Simulation summary

rev-vdW-DF2 predicts that La5Ge3 (P63/mcm, no. 193) has a m_spin(La) of 0.00 μ_B.

r2SCAN0 predicts that La5Si3 (I4/mcm, no. 140) has a m_spin(La) of 0.34 μ_B.

rVV10 predicts that C15 LaRu2 (Fd-3m) has a m_spin(La) of 0.00 μ_B and a m_spin(Ru) of 0.00 μ_B.

RPBE gives dhcp lanthanum a m_spin(La) of 0.00 μ_B.